hydroxylated wurtzite ZnO(0001) (5.6 bridging OH/nm²), C atom (in C2H6InO; bonded to 2 H, C and In) of the adsorbed product of the step O-InEt2* + H2O → O-InEt(OH)* + C2H6 (earlier: InEt3 binds at O-H and loses Et as C2H6), surface coverage 0.92 nm⁻²
functional: HSE06 ΔSCF on r²SCAN+rVV10 geometries
remark: not checked against measurements; the slab has an unscreened polarization field; the product may have lower forms
core-level C 1s binding-energy shift (relative to C bonded to 2 H, C and In in gaseous InEt3): -1.48 eV

bare Cu(111) surface, C atom (bonded to N and 3 C) of intact adsorbed tBuNH2, surface coverage 1.14 nm⁻²
functional: PBEsol ΔSCF on r²SCAN+rVV10 geometries
remark: not checked against measurements; the hole is probably overscreened in this small cell
core-level C 1s binding-energy shift (relative to C bonded to N and 3 C in gaseous tBuNH2, after adding the adsorbate-free surface's work function): -0.15 eV

distorted, bare (100) slab of cubic TaN, C atom (bonded to 3 H and C) of intact adsorbed BuSH, surface coverage 0.65 nm⁻²
functional: r²SCAN ΔSCF on r²SCAN+rVV10 geometries
remark: not checked against measurements; the thin slab distorts; the surface is metastable, as it has a lower form; the slab is probably too thin, so it may be 0.4 eV off; the hole is probably overscreened in this small cell
core-level C 1s binding-energy shift (relative to C bonded to 3 H and C in gaseous BuSH, after adding the adsorbate-free surface's work function): -1.38 eV
final-state (screening) part of the C 1s shift (relative to C bonded to 3 H and C in gaseous BuSH, after adding the adsorbate-free surface's work function): -1.94 eV

bare Rh(111) surface, C atom (in C2H5N; bonded to 3 H and N) of the adsorbed product of the step NMe2* → MeN=CH2* + H* (earlier: NMe2 is adsorbed alone), surface coverage 1.01 nm⁻²
functional: r²SCAN ΔSCF on r²SCAN+rVV10 geometries
remark: not checked against measurements; the product may have lower forms
core-level C 1s binding-energy shift (relative to C bonded to 3 H and N in gaseous HNMe2, after adding the adsorbate-free surface's work function): -1.26 eV
initial-state part of the C 1s shift (relative to C bonded to 3 H and N in gaseous HNMe2, after adding the adsorbate-free surface's work function): 1.51 eV
final-state (screening) part of the C 1s shift (relative to C bonded to 3 H and N in gaseous HNMe2, after adding the adsorbate-free surface's work function): -2.77 eV

Pt(111)-(2×2) with 0.25 ML of O in fcc sites, C atom (in C9H9O3Ru; bonded to O and Ru) of the adsorbed product of the step Ru(dmbd)(CO)3 → C9H9O3Ru* + H* (Ru(dmbd)(CO)3 dissociates at a C-H bond of one of the diene's methyls; dmbd = 2,3-dimethylbutadiene), surface coverage 0.94 nm⁻²
functional: RPBE ΔSCF on r²SCAN+rVV10 geometries
remark: not checked against measurements; the program warned about the relaxation's electronic state; the product may have lower forms
core-level C 1s binding-energy shift (relative to C bonded to O and Ru in gaseous Ru(dmbd)(CO)3, after adding the adsorbate-free surface's work function): -0.98 eV

(0001) surface of β-Si3N4 with NH2 and NH coverages of 6.0 and 6.0 nm⁻², C atom (in C6H18N3Zr; bonded to 3 H and N; one of 2 alike) of the adsorbed product of the step N-Zr(NEtMe)3* + NH3 → N-Zr(NH2)(NEtMe)2* + HNEtMe (earlier: Zr(NEtMe)4 binds at N-H and loses NEtMe as HNEtMe), surface coverage 0.67 nm⁻²
functional: HSE06 ΔSCF on r²SCAN+rVV10 geometries
remark: not checked against measurements; the product may have lower forms
core-level C 1s binding-energy shift (relative to C bonded to 3 H and N in gaseous Zr(NEtMe)4, a mean over 4 such atoms): -1.58 eV

hydroxylated m-HfO2(-111) termination (per nm²: 2.3 terminal OH, 2.3 μ-OH, 2.3 H2O), C atom (bonded to 3 H and Si; one of 3 alike) of intact adsorbed SiMe3Cl, surface coverage 0.76 nm⁻²
functional: PBEsol ΔSCF on r²SCAN+rVV10 geometries
remark: not checked against measurements
core-level C 1s binding-energy shift (relative to C bonded to 3 H and Si in gaseous SiMe3Cl): -0.47 eV

bare alpha-Al2O3 (0001), C atom (in C5H7O2; bonded to 3 H and C; one of 2 alike) of reacted acetylacetone (enol) (split into C5H7O2 (on Al) and H (on O)), surface coverage 0.73 nm⁻²
functional: PBEsol ΔSCF on r²SCAN+rVV10 geometries
remark: not checked against measurements; other products may be lower
core-level C 1s binding-energy shift (relative to C bonded to 3 H and C in gaseous Hacac, a mean over 2 such atoms): -0.72 eV